Calculated properties

Calculations on MnTlSbI6 [P312, #149] with GGA-PBEsol yield a direction-averaged hole mass m_h (harmonic mean) of 0.824 mₑ, a Hill-averaged shear modulus G_H of 5.81 GPa, an aggregate Young's modulus Y (VRH) of 15.51 GPa, a c11 of 29.83 GPa, a c12 of 16.39 GPa and a c13 of 11.65 GPa.
With SevenNet-0+D3(BJ) (machine-learned potential), we obtain for K2SrZn2Se3S [Cm] an elastic-constant Debye temperature T_D of 193.0 K.
With r²SCAN, we obtain for Co substituting for Ni in MnFe4Pt3Ni2 [C2/m] (1 in 6) (remark: doubtful: the cells may differ in a second way, such as a distortion that only some of them made, so their differences needn't come from the stated change) a near-Fermi-level density of states (DOS, window half-width ≈ 0.4 eV) of 0.530 states/eV per atom, a near-E_F spin polarization of -53.91 %, a total spin magnetic moment of the cell of 58.03 Bohr magnetons and a largest atomic spin magnetic moment of 3.838 Bohr magnetons.
With SOGGA, we obtain for a neutral N interstitial defect in RuNb2 [I4/mmm, #139] (27-atom cell, Ru-rich) (remark: doubtful: it includes the strain energy of another functional's geometry) a formation enthalpy of -1.91 eV.
With N12, we obtain for a neutral vacant In site (site 3 of 3) in In8RhCa2 [P4/mmm, #123] (33-atom cell) a near-Fermi-level density of states (DOS, window half-width ≈ 0.4 eV) of 0.442 states/eV per atom.
Calculations on a ZnNi2Mo(110) slab [P4/mmm, #123] (7.4 Å film) with r2SCAN+rVV10 yield a work function φ of 4.57 eV.
Calculations on a Ni-for-In substitution in wolframite indium niobate (1 in 4) with GGA-PBEsol yield a calculated gap between the highest occupied and lowest unoccupied levels of 0.038 eV.
Calculations on an Al2CuTi(11-20) slab [R-3m, #166] (7.1 Å film) with HISS yield a calculated bandgap of 0.00 eV.